Simulation summary

* HfZrAsP (P6_3mc), Ti atom occupying a Zr lattice site, site fraction 1/8: optB88-vdW (remark: doubtful: it includes the strain energy of another functional's geometry) substitution energy E_sub 0.68 eV
* CaMg3La2Pt4 (C222): SCAN+rVV10 formation energy -1.02 eV per atom